Simulation summary

DFT-r2SCAN gives the (11-20) surface of Co<sub>5</sub>Si (P-3m1) a WF of 4.9 eV.
RPBE gives the (001) surface of KNi<sub>10</sub>Ge<sub>5</sub> (P4/m) (spin-restricted) a WF of 1.9 eV.
DFT-r2SCAN predicts that the (100) surface of Ti6GeSi (P-4) has a WF of 3.9 eV.
DFT-r2SCAN gives the (121) surface of FeCo<sub>2</sub>B (Pnma) a WF of 4.8 eV.
r²SCAN+rVV10 predicts that the (103) surface of Pd<sub>3</sub>Pb<sub>3</sub>Bi<sub>4</sub> (Fmmm) has a WF of 4.0 eV.
DFT-r2SCAN gives the (0001) surface of Ca<sub>4</sub>YSb<sub>3</sub> (P-31m) a WF of 2.0 eV.
DFT-r2SCAN predicts that the (103) surface of TiV<sub>2</sub>Ru<sub>2</sub> (I4/mmm) has a WF of 4.1 eV.
DFT-r2SCAN gives the (20-21) surface of ThNi<sub>2</sub>Ir<sub>3</sub> (P6/mmm) (spin-restricted) a WF of 4.2 eV.
DFT-PBEsol gives the (01-13) surface of discandium carbide (P-3m1) a WF of 3.2 eV.
DFT-r2SCAN gives the (10-12) facet of Zr2PbN (P63/mmc) a WF of 3.5 eV.
DFT-r2SCAN predicts that the (12-32) surface of Ti<sub>2</sub>CoAl<sub>3</sub> (R-3m) has a WF of 4.1 eV.
DFT-r2SCAN predicts that the (10-17) surface of CaCoSi<sub>2</sub> (R-3m) has a WF of 3.7 eV.
DFT-r2SCAN predicts that the (11-20) surface of NiPt<sub>3</sub>Al<sub>6</sub> (P3m1) (spin-restricted) has a WF of 4.9 eV.
DFT-r2SCAN predicts that the (113) surface of Cu<sub>6</sub>InGe (P4/mmm) has a WF of 4.6 eV.
DFT-r2SCAN predicts that the (001) surface of Sr3Ca3RhPd2 (Pnma) has a WF of 2.5 eV.
DFT-r2SCAN gives the (130) surface of LaOs<sub>4</sub>B<sub>4</sub> (P4<sub>2</sub>/n) a WF of 4.6 eV.